1. 4H-silicon carbide, complex of a C-on-Si antisite and a Si-on-C antisite, 4H phase, q = 0, Si and C lattice sites with 4 Si–C distances of 1.88–1.89 Å and 4 C–Si distances of 1.88–1.90 Å, respectively: r2SCAN meta-GGA (remark: such values missed their lab check; the frozen core may make Si's shifts 10 to 20% too large) Si 2p binding energy shift relative to defect-free bulk in the initial-state approximation (single atom 0.9 Å from the defect centre) -2.10 eV, initial-state chemical shift of the Si 2p binding energy with respect to the defect-free host, averaged over 3 atoms located 2.7 Å from the center of the defect -0.55 eV, initial-state chemical shift of the Si 2p binding energy with respect to the defect-free host, averaged over 5 atoms located 3.1 Å from the center of the defect 0.07 eV, Si 2p binding energy shift relative to defect-free bulk in the initial-state approximation (single atom 3.6 Å from the defect centre) -0.12 eV, initial-state chemical shift of the Si 2p binding energy with respect to the defect-free host, averaged over 2 atoms located 3.7 Å from the center of the defect -0.11 eV